DFT results

## SnAgFrCl2F4 (space group C2)
HISS results
V/N: 26 A^3/atom